cubic TaRh [Pm$\bar{3}$m], on the lattice of ScRh
functional: PBEsol
D(E) averaged from about 0.2 eV below to about 0.2 eV above E$_F$: 1.451 states/eV per atom
average Fermi velocity: 4.262 10⁵ m/s

cubic PuPt$_2$ [Fd$\bar{3}$m]
functional: WC
remark: doubtful: the average over energy may be far from the value at the Fermi level itself, and can even change the other way
D(E) averaged from about 0.2 eV below to about 0.2 eV above E$_F$: 2.674 states/eV per atom

monoclinic VReSe$_4$ [Cm], at 2 GPa
functional: r2SCAN-L
D(E) averaged from about 0.2 eV below to about 0.2 eV above E$_F$: 0.352 states/eV per atom

monoclinic Ni$_3$Au$_2$CuSn$_2$ [Pm], +1.2% uniaxial strain along [100]
functional: PBEsol
D(E) averaged from about 0.2 eV below to about 0.2 eV above E$_F$: 0.562 states/eV per atom
strain energy: 0.591 meV per atom
uniaxial stress (+ tensile, − compressive): 1.048 GPa

trigonal Hf$_3$B$_2$N [P$\bar{3}$m1], -1.2% uniaxial strain along [0001]
functional: PBEsol
D(E) averaged from about 0.2 eV below to about 0.2 eV above E$_F$: 0.241 states/eV per atom
strain energy: 1.639 meV per atom
uniaxial stress (+ tensile, − compressive): -3.356 GPa

orthorhombic Ti$_4$MoGeSi$_2$ [Imm2], -1.2% biaxial strain in the (001) plane
functional: PBEsol
D(E) averaged from about 0.2 eV below to about 0.2 eV above E$_F$: 0.650 states/eV per atom
strain energy: 2.391 meV per atom
mean in-plane stress (negative in compression): -2.284 GPa

Ti2AlRuN4 [P-6m2]
functional: r²SCAN
D(E) averaged from about 0.2 eV below to about 0.2 eV above E$_F$: 0.345 states/eV per atom

trigonal Ag$_8$Pd [P$\bar{3}$m1]
functional: LAK
D(E) averaged from about 0.2 eV below to about 0.2 eV above E$_F$: 0.274 states/eV per atom

RhPdAs [P4/nmm]
functional: LAK
D(E) averaged from about 0.2 eV below to about 0.2 eV above E$_F$: 0.147 states/eV per atom

monoclinic Hf$_2$VWC$_4$ [C2/m]
functional: r²SCAN
D(E) averaged from about 0.2 eV below to about 0.2 eV above E$_F$: 0.355 states/eV per atom

MnGaGe [P4/nmm], +1.2% biaxial strain in the (001) plane
functional: WC
D(E) averaged from about 0.2 eV below to about 0.2 eV above E$_F$: 0.654 states/eV per atom
spin polarisation near the Fermi level: -58.68 %
largest on-site spin moment: 1.702 μB
magnetocrystalline anisotropy energy (positive for an easy axis): 0.090 meV per atom
volumetric magnetocrystalline anisotropy K$_{mc}$ (positive for easy axis, negative for easy plane): 0.973 MJ/m³
element-resolved orbital moment for the most magnetic element: 0.033 μB
measured: unstrained MnGaGe (Cu2Sb type, P4/nmm): ordered moment = 1.66 μB (for Mn, M(I) site)

tetragonal In$_4$SbSe$_3$ [I4/mmm], -0.5% biaxial strain in the (001) plane
functional: LDA
D(E) averaged from about 0.2 eV below to about 0.2 eV above E$_F$: 0.373 states/eV per atom

monoclinic CoNiCu$_4$Al$_4$ [Cm], -1% uniaxial strain along [001]
functional: PBEsol
D(E) averaged from about 0.2 eV below to about 0.2 eV above E$_F$: 0.548 states/eV per atom
strain energy: 0.579 meV per atom
uniaxial stress (+ tensile, − compressive): -1.246 GPa

tetragonal CoPd$_4$Ga$_5$ [P4/mmm], on the lattice of CoPd4Al5
functional: PBEsol
D(E) averaged from about 0.2 eV below to about 0.2 eV above E$_F$: 0.424 states/eV per atom
spin polarisation near the Fermi level: -4.87 %
largest on-site spin moment: 0.681 μB

WPt4 [I4/m], +1.2% biaxial strain in the (110) plane
functional: OFR2
D(E) averaged from about 0.2 eV below to about 0.2 eV above E$_F$: 0.868 states/eV per atom

hexagonal ScP [P$\bar{6}$m2], +3% uniaxial strain along [11-20]
functional: PBEsol
D(E) averaged from about 0.2 eV below to about 0.2 eV above E$_F$: 0.208 states/eV per atom
average Fermi velocity: 3.912 10⁵ m/s
strain energy: 6.255 meV per atom
uniaxial stress (+ tensile, − compressive): 3.502 GPa